{"formula": "monoclinic SrHOBr", "sg": "C2/m", "xc": "DFT (PBEsol)", "formation enthalpy [eV/atom]": -2.11}
{"formula": "tetragonal CoRhSrSi2", "sg": "I-4m2", "xc": "HISS", "computed band gap [eV]": 0.00}
{"formula": "rhombohedral Ga4CuPt2Ba", "sg": "R-3m", "xc": "DFT (PBEsol)", "remark": "without LO-TO splitting", "top zone-centre optical mode [cm^-1]": 188}
{"formula": "Mo2C", "case": "(11-20) film, about 10 Å thick, with Ti for the outermost Mo", "xc": "r2SCAN meta-GGA", "density of states within about 0.2 eV of the Fermi energy [states/eV per atom]": 0.588, "spin polarization near E_F [%]": -1.11, "maximum site-projected spin moment [Bohr magnetons]": 0.283}
{"formula": "monoclinic AuSc4SeS2", "sg": "P2/m", "case": "N_i (q = 0), 32-atom simulation cell", "xc": "r2SCAN-L", "density of states within about 0.4 eV of the Fermi energy [states/eV per atom]": 0.552}
{"formula": "trigonal ordered Ge0.25Si0.75", "sg": "P3m1", "case": "V_Si (q = 0) (site 3 of 6), 32-atom host supercell, Ge-rich regime", "xc": "OFR2", "ΔE_f [eV]": 3.29}
{"formula": "monoclinic TiHfSe3Te", "sg": "P21/m", "case": "Se_i (q = 0), 24-atom simulation cell", "xc": "r2SCAN meta-GGA", "density of states within about 0.4 eV of the Fermi energy [states/eV per atom]": 0.287}
{"formula": "monoclinic Zn5Au", "sg": "P21/m", "case": "(001) face, 11.3 Å thick", "xc": "MACE-MPA-0 (machine-learned potential)", "remark": "doubtful", "surface formation energy [J/m^2]": 0.80}
{"formula": "tetragonal Mo2Si", "sg": "I4/mcm", "xc": "BEEF-vdW", "density of states within about 0.4 eV of the Fermi energy [states/eV per atom]": 0.765}
{"formula": "Sn2SSe3", "sg": "Cm", "case": "sheet, 1 layer", "xc": "PET-OMAD-S (machine-learned potential)", "remark": "doubtful: it includes the strain energy of another functional's geometry", "formation enthalpy [eV/atom]": -0.35}
{"formula": "Ba2PdCuN", "sg": "P4/mmm", "xc": "SCAN+rVV10", "density of states within about 0.4 eV of the Fermi energy [states/eV per atom]": 0.254}
{"formula": "Ta2V3Rh", "sg": "P63/mmc", "xc": "HSE06 hybrid DFT", "density of states within about 0.4 eV of the Fermi energy [states/eV per atom]": 0.644}
{"formula": "rhombohedral Zn4KP3", "sg": "R-3m", "case": "(11-20) face, 8.0 Å thick", "xc": "DFT-LDA", "remark": "doubtful: it includes the strain energy of another functional's geometry", "surface formation energy [J/m^2]": 0.61}
{"formula": "trigonal SnCa2Te3", "sg": "P-3m1", "case": "(11-20) face, 13.4 Å thick", "xc": "r2SCAN meta-GGA", "computed minimum direct band gap [eV]": 1.603}
{"formula": "Cr3Ir", "sg": "Pm-3n", "case": "Ga substituting for Ir, 1 in 8", "xc": "MACE-MPA-0 (machine-learned potential)", "ΔE_sub [eV]": 0.05}
{"formula": "monoclinic Mn2ScYCSi2", "sg": "Cm", "case": "(010) face, 9.2 Å thick", "xc": "r2SCAN meta-GGA", "density of states within about 0.2 eV of the Fermi energy [states/eV per atom]": 0.556, "spin polarization near E_F [%]": -2.98}
{"formula": "V7Rh", "sg": "Im-3m", "case": "Ru substituting for Rh, 1 in 4", "xc": "r2SCAN meta-GGA", "ΔE_sub [eV]": 0.04}
{"formula": "tetragonal CuSc4Mg3", "sg": "P4/mmm", "case": "(110) face, 6.9 Å thick", "xc": "r2SCAN meta-GGA", "density of states within about 0.2 eV of the Fermi energy [states/eV per atom]": 1.238}
{"formula": "FeTi2Si2", "sg": "P4/mbm", "case": "(100) surface, 12.0 Å film", "xc": "rev-vdW-DF2", "density of states within about 0.2 eV of the Fermi energy [states/eV per atom]": 0.774, "spin polarization near E_F [%]": -6.18, "maximum site-projected spin moment [Bohr magnetons]": 1.671}
{"formula": "hexagonal Ir3Y5", "sg": "P63/mcm", "xc": "DFT-LDA", "density of states within about 0.4 eV of the Fermi energy [states/eV per atom]": 0.708}
{"formula": "bcc V", "xc": "DFT (PBEsol)", "incompressibility [GPa]": 196, "experiment": "bulk modulus 158 GPa"}
{"formula": "monoclinic Be2Si2SbAs3", "sg": "C2", "xc": "r2SCAN meta-GGA", "strong-absorption onset (α = 10 μm⁻¹) [eV]": 2.555, "reflectivity R(λ = 589 nm) [%]": 34.77, "refractive index at 589 nm": 3.874, "k at 589 nm": 0.052, "refractive index at 193 nm": 1.502, "k at 193 nm": 2.817}
{"formula": "Sc2BiSbTe6", "sg": "Pm", "xc": "rVV10", "lowest optical-branch frequency at the BZ center (negative for an imaginary mode) [cm^-1]": 39.33}
{"formula": "hexagonal ordered Mg0.625Zn0.375", "sg": "P63/mcm", "case": "Au_Mg (8-fold site), 1 out of 20", "xc": "SCAN+rVV10", "remark": "doubtful: it includes the strain energy of another functional's geometry", "ΔE_sub [eV]": -1.08}